First-principles data

optB88-vdW//r2SCAN+rVV10 predicts that the reaction thiophene → C4H4S* (with its ring open) on clean TiN(100) (1.16 nm² cell) (remark: not checked against measurements) has a ΔE_r for forming the adsorbed products from the non-interacting reactants of -0.75 eV.
rev-vdW-DF2 predicts that the reaction CF3C(O)2CHC(CF3)O* → hfac* + O* on Cu(111) (hfac: hexafluoroacetylacetonate) (remark: not checked against measurements) has a ΔE_rxn (species adsorbed separately) of 0.10 eV.
r2SCAN+rVV10//rev-vdW-DF2 predicts that the reaction Ti(N(CH3)2)4* → Ti(N(CH3)2)3* + N(CH3)2* on Si-terminated TiSi(210) (axes b < c < a) (remark: this method puts whole depositions too far uphill) has a ΔE_rxn (species adsorbed separately) of -0.93 eV.
HSE06-D3(BJ)//r2SCAN+rVV10 gives the etch step (*O)2Si(CH3)2 + HF(g) → (*O)2SiF(CH3) + CH4(g) (HF replacing CH3) on non-crystalline SiO2 carrying 4.1 Si-CH3 moieties per nm² (at the Si that starts bonded to O at 1.64, O at 1.65, C at 1.84 and C at 1.85 Å, whose 1.84 Å bond breaks, 1.45 nm² cell) (remark: not checked against measurements; may include the release of crowding strain; one patch of a glass that a learned potential made; one site of one small amorphous model) a ΣE(isolated products) − ΣE(isolated reactants) of -2.18 eV, a ΔE (separated reactants → adsorbed products) of -2.26 eV and a desorption energy of the gas-phase product of 0.09 eV.
r2SCAN+rVV10 predicts that the reaction Si-CH3 + HCl → Si-Cl + CH4 of one molecule with one Si-CH3 bond in amorphous organosilicate dielectric (SiCOH) averaging 0.33 methyl groups per silicon atom (simulated as Si30C10O55H30) (at one 1.84 Å bond picked as typical, with the attacked Si bonded to 3 O and 1 C, and the leaving C to 3 H and 1 Si at angles of 107°, 113° and 114° to the bond) (remark: this method missed its lab check on reaction energies; the glass is a bond-switching model) has a reaction energy (relative to the gas-phase molecule and pristine glass, by-product in the gas phase, negative if exothermic) of -1.01 eV.
rev-vdW-DF2 gives Al(C2H5)3F* → Al(C2H5)2F* + C2H5* on Al-terminated RuAl(100) (remark: this method puts whole depositions too far uphill) a ΔE_rxn (species adsorbed separately) of -0.44 eV.
r2SCAN+rVV10 gives the reaction O-H* + O-ZnEt* → (O)2Zn* + C2H6 (later ligand exchange; following O-H* + ZnEt2 → O-ZnEt* + C2H6; the grafted Zn is bonded to one O and one OH of the surface) on monoclinic HfO2(-111) ALD starting surface with 2.3 terminal hydroxyls and 2.3 bridging hydroxyls (OH) per nm² (1.31 nm² cell) (remark: not checked against measurements) an E_rxn to fully separated products of 1.24 eV, a reaction energy including product desorption, at the best site found of 1.15 eV, a reaction energy, final state = products on the surface before desorption of 0.80 eV and a desorption energy of the gaseous product of 0.44 eV.
RPBE//rev-vdW-DF2 gives the elementary step N2H4* → 2 NH2* over Ru(0001) in the presence of 1.9 coadsorbed acac ligands per nm² (1.59 nm² cell, acac: acetylacetonate) (remark: not checked against measurements) a ΔE_rxn (species adsorbed separately) of -0.56 eV.
RPBE//rev-vdW-DF2 gives Rh(CH2CHCH2)2* → Rh(CH2CHCH2)* + CH2CHCH2* on Rh(111) (remark: this method puts whole depositions too far uphill) a ΔE_rxn (species adsorbed separately) of -0.44 eV.
optB88-vdW//rev-vdW-DF2 predicts that the step in which adsorbed MoF2 and adsorbed H react to give adsorbed MoF and adsorbed HF on Mo(321) (remark: this method puts whole depositions too far uphill) has a ΔE_rxn (species adsorbed separately) of 1.55 eV.
RPBE//rev-vdW-DF2 gives the reaction Mo((CH3)3CN)(NH2)* → Mo(NH2)* + (CH3)3CN* on Mo/N-terminated β-Mo2N(001) (remark: this method puts whole depositions too far uphill; the program warned about an electronic state) a ΔE_rxn (species adsorbed separately) of 1.29 eV.
r2SCAN+rVV10//rev-vdW-DF2 predicts that SiH2CH2CHCH2* → SiHCH2CHCH2* + H* on Co/Si-terminated CoSi(100) (remark: not checked against measurements; the slab's lower magnetic state isn't used) has a ΔE_rxn (species adsorbed separately) of 0.29 eV.
optB88-vdW//rev-vdW-DF2 gives the reaction Pt(cyclo[C(CH2)CHCHCHCH])* → Pt* + cyclo[C(CH2)CHCHCHCH]* on Si-terminated PtSi(011) (axes b < a < c) (remark: this method puts whole depositions too far uphill) a ΔE_rxn (species adsorbed separately) of 0.44 eV.
r2SCAN+rVV10//rev-vdW-DF2 predicts that splitting of chemisorbed SiCl3CH3 into adsorbed SiCl2CH3 and a chlorine adatom on Si-terminated NbSi2(10-12) (remark: not checked against measurements) has a ΔE_rxn (species adsorbed separately) of -0.99 eV.
RPBE//rev-vdW-DF2 gives the reaction AlH3Br* + TiBr3* → TiHBr3* + AlH2Br* on Al-terminated γ-TiAl(110) (remark: this method puts whole depositions too far uphill; a bond is so stretched that an adsorbate may be little more than its pieces; may include the slab's own magnetism) a ΔE_rxn (species adsorbed separately) of -0.16 eV.
r2SCAN+rVV10 gives the reaction Ru(tmm)(CO)2* + H2 → Ru(tmm)(CO)(H2)* + CO on amorphous Si3N4 with 4.3 NH2 and 4.3 NH per nm², carrying the product of Ru(tmm)(CO)3 → Ru(tmm)(CO)2* + CO (1.16 nm² cell) (remark: not checked against measurements; its edge-sharing tetrahedra may be unusually reactive; one patch of a glass that a learned potential made; the slab has a lower form) a ΔE_r for forming the adsorbed products from the non-interacting reactants of 1.21 eV, a ΔE_r for non-interacting reactants going to non-interacting products of 1.41 eV and a desorption energy of the gaseous by-product of 0.20 eV.
rev-vdW-DF2 gives CH3CH(CH3)NCHCHNH* → CH3CH(CH3)NCHCHN* + H* on Ni/Si-terminated NiSi(111) (remark: not checked against measurements; the surface itself rearranges) a ΔE_rxn (species adsorbed separately) of 0.16 eV.
HSE06-D3(BJ)//r2SCAN+rVV10 gives the reaction [C2H3O2]* + HfCl4 → Cl* + [C2H3O2]HfCl3 at a full inhibitor layer of acetic acid (bound by AcOH + OH* → C2H3O2* + H2O; 3.4 per nm²), less one molecule per cell, on amorphous WO3 with 4.1 OH per nm² (a model of tungsten's native oxide) (1.46 nm² cell) (remark: not checked against measurements; in the adsorbed product the ligand only bridges to the surface; one patch of a glass that a learned potential made) a ΔE_r for forming the adsorbed products from the non-interacting reactants of -0.39 eV.
rev-vdW-DF2//r2SCAN+rVV10 predicts that the reaction Si-H* + GeCl4 → Si-Cl* + GeHCl3 on Si(100)-(2×1), with one H on each dimer atom (1.18 nm² cell) (remark: not checked against measurements) has a ΔE_r for forming the adsorbed products from the non-interacting reactants of -0.67 eV, a ΔE_r for non-interacting reactants going to non-interacting products of -0.42 eV and a desorption energy of the gaseous by-product of 0.25 eV.
r2SCAN+rVV10 predicts that the reaction BH2* → BH* + H* (decomposition of an adsorbed fragment; the group's H moves to a surface Si atom that is three or more bonds from its site, and its B atom bonds to a surface Si atom that is two bonds from its site) at the two atoms of one dimer (Si-BH2 and Si-H) on otherwise bare Si0.5Ge0.5(001)-2×1 surface, biaxially strained by −2.0% to match the in-plane lattice of Si (2.36 nm² cell) (remark: not checked against measurements; a state with two lone dangling bonds may have a lower, spin-polarized form; one random arrangement of the alloy; the surface rearranged as it relaxed) has an energy of the products relative to the reactants of -0.33 eV.
optB88-vdW//rev-vdW-DF2 predicts that the reaction Ti(CH3)2Cp2* → Ti(cyclo[CCHCHCHCH])(CH3)2(Cp)* + H* on Si-terminated C49-TiSi2(021) (axes a < c < b) (remark: this method puts whole depositions too far uphill) has a ΔE_rxn (species adsorbed separately) of -0.15 eV.
HSE06-D3(BJ)//r2SCAN+rVV10 gives the reaction O-[C3H9Si]* + Hf(NMe2)4 → O-Hf(NMe2)3* + [C3H9Si]NMe2 (Hf(NMe2)4 = tetrakis(dimethylamido)hafnium) at a full inhibitor layer of (dimethylamino)trimethylsilane (bound by SiMe3(NMe2) + H* → SiC3H9* + C2H7N; 3.4 per nm²) on amorphous TiO2 with 4.1 OH/nm² (1.46 nm² cell) (remark: not checked against measurements; one patch of a glass that a learned potential made) a ΔE_r for forming the adsorbed products from the non-interacting reactants of -0.21 eV and a ΔE_r for non-interacting reactants going to non-interacting products of -0.52 eV.
optB88-vdW//rev-vdW-DF2 predicts that the surface reaction cyclo[CH2CH2CHCHCH](ads) → CpH(ads) + H(ads) on Al/Ir-terminated IrAl(110) (remark: not checked against measurements) has a ΔE_rxn (species adsorbed separately) of -0.51 eV.
RPBE//rev-vdW-DF2 predicts that Al(C2H5)3F* → Al(C2H5)2F* + C2H5* on Al/Rh-terminated RhAl(110) (remark: this method puts whole depositions too far uphill; a bond is so stretched that an adsorbate may be little more than its pieces) has a ΔE_rxn (species adsorbed separately) of -0.85 eV.